crystal; symmetry; functional; E_inv (HSE06, negative for inverted bands) [eV]; HSE06 band gap including spin–orbit coupling [eV]; topologically nontrivial band gap calculated with HSE06 [eV]
As2TeSe2; C2/m; HSE06 with spin-orbit coupling; 1.26; 0.74; 0.00
HfSe3; P21/m; HSE06 with spin-orbit coupling; 1.10; 0.49; 0.00